Calculated properties

We ran r2SCAN on cubic RbSm3F10 (rubidium samarium fluoride) (space group #225) and found that its largest ω_LO among the polar modes is 529 1/cm. When triclinic SnK4Sb2F14 (space group #2) is calculated with r2SCAN, the largest ω_LO among the polar modes is 582 1/cm. When monoclinic BaS3O9 (space group #4) is calculated with r2SCAN, the largest ω_LO among the polar modes is 1346 1/cm. When monoclinic Mn(SeO3)2 (manganese(IV) selenite) (space group #14) is calculated with r²SCAN+U and HSE06, the largest ω_LO among the polar modes is 824 1/cm. We ran r²SCAN and PBEsol on monoclinic GdLu3S6 (gadolinium lutetium sulfide) (space group #11) and found that its largest ω_LO among the polar modes is 355 1/cm. When La8O8Te3Se (space group P4/mmm) is calculated with r2SCAN, the largest ω_LO among the polar modes is 529 1/cm. When orthorhombic CrGa2SbO8 (space group #65) is calculated with r²SCAN+U and HSE06, the largest ω_LO among the polar modes is 802 1/cm. We ran r²SCAN+U and HSE06 on orthorhombic BaMo2F8 (barium molybdenum fluoride) (space group #71) and found that its largest ω_LO among the polar modes is 622 1/cm. We ran r²SCAN+U and HSE06 on rhombohedral MgTi2VO6 (magnesium titanium vanadium oxide) (space group #146) and found that its largest ω_LO among the polar modes is 734 1/cm. We ran r2SCAN on monoclinic NbO2 (niobium(IV) oxide) (space group #14) and found that its largest ω_LO among the polar modes is 745 1/cm. We ran r2SCAN on KSrNb2O6F (space group Immm) and found that its largest ω_LO among the polar modes is 948 1/cm. We ran r2SCAN on monoclinic OsSbTe (space group #14) and found that its largest ω_LO among the polar modes is 249 1/cm. We ran r2SCAN on monoclinic CsKNiC4N4 (space group #15) and found that its largest ω_LO among the polar modes is 2168 1/cm. We ran r2SCAN on ZnAlAsS (space group R3m) and found that its largest ω_LO among the polar modes is 453 1/cm. When monoclinic Cu2MoO5 (copper molybdenum oxide) (space group #12) is calculated with r²SCAN and HSE06, the largest ω_LO among the polar modes is 1002 1/cm. When α-sodium manganese(III) oxide is calculated with r²SCAN+U and HSE06, the largest ω_LO among the polar modes is 729 1/cm. We ran r2SCAN on CaLaO(BO3) (space group Pnma) and found that its largest ω_LO among the polar modes is 1323 1/cm. When monoclinic Cs2NbF6 (cesium niobium fluoride) (space group #12) is calculated with PBEsol+U, the largest ω_LO among the polar modes is 587 1/cm. When monoclinic SrRh2Se4O12 (space group #10) is calculated with r2SCAN, the largest ω_LO among the polar modes is 829 1/cm. We ran r2SCAN on monoclinic CsLiSO4 (caesium lithium sulphate) (space group #14) and found that its largest ω_LO among the polar modes is 1216 1/cm. We ran r²SCAN and HSE06 on Eu(SeO3)Cl (space group Pnma) and found that its largest ω_LO among the polar modes is 891 1/cm. We ran r2SCAN on orthorhombic Ca2Al2O5 (C2A) (space group #69) and found that its largest ω_LO among the polar modes is 905 1/cm. We ran r2SCAN on tetragonal SnBe2GeP4 (space group #82) and found that its largest ω_LO among the polar modes is 609 1/cm. When monoclinic Ti2TeS6 (space group #12) is calculated with r²SCAN and r²SCAN+rVV10, the largest ω_LO among the polar modes is 377 1/cm.